crystal	space group	system	method	result
La2Pd4Al3Si	P-4m2, no. 115	+0.8% (100) biaxial strain	optB86b-vdW	theoretical band-gap energy 0.0 eV
CaCu4As2	R-3m, no. 166	[11-20], [1-100] shear strain component = +2.4%	DFT-r2SCAN	average nearest-neighbor distance ⟨dNN⟩ 2.507 Å; shortest center-to-vertex distance in the As coordination polyhedron 2.426 Å; maximum first-shell bond length around arsenic 2.457 Å